Computed values

Compound  Case  Theory  Remark  Result
Cl⁻ formation from gaseous InCl3(NH3) by electron-induced ion-pair dissociation, leaving InCl2(NH3)⁺  -  r²SCAN-D4//ωB97X-D3(BJ)  not checked against measurements  Eth (thermochemical, 0 K) 7.45 eV
Si(001)-2×1 with Cl termination  reaction AsH3(g) + Cl* → AsH2* + HCl(g) (exchange with a surface group; the two bonds swap partners) at a surface Ge atom next to Si, A_cell = 2.36 nm²  r²SCAN+rVV10  -  ΔZPE (adsorbed reactants → transition state) -0.03 eV; ΔE_ZPE of the TS, referenced to infinitely separated reactants -0.01 eV; change in zero-point energy upon adsorption, before any reaction 0.02 eV; reaction zero-point energy change ΔZPE (infinitely separated reactants to infinitely separated products) -0.01 eV
low-density a-InGaZnO4 model with ρ = 4.75 g·cm⁻³  In atom (with a share of the trapped electrons; neighbours O at 2.16, 2.34 and 2.46 Å; nearest metal Zn at 2.99 Å; 2.49 Å from the defect) at interstitial H (charge -1; as a hydroxyl; nearest metals Ga at 2.4 Å, In at 2.5 Å, In at 2.6 Å, In at 2.8 Å and Ga at 3.0 Å)  HSE06 ΔSCF on r²SCAN geometries  not checked against measurements; a learned potential made the glass; it may ionize in a larger cell; metals trap two of the electrons, and in HSE06 such forms are almost never as stable as charge +1; without the cell's charged background, about 0.2 eV higher per unit of positive charge  In 3d XPS binding energy shift vs. the mean over In atoms in the defect-free film -1.12 eV
H-terminated Si(111) with one H per top-layer Si atom  etch step (*Si)3SiH + HF(g) → (*Si)3SiF + H2(g) (HF replacing H), 1.15 nm² slab cell  ωB97M-V//r²SCAN+rVV10 with a CCSD(T) cluster correction  r2SCAN+rVV10 missed its lab check on barriers  intrinsic barrier from the adsorbed state 1.65 eV; transition state energy with respect to the separated reactants 1.55 eV; reverse activation energy from the adsorbed products 2.50 eV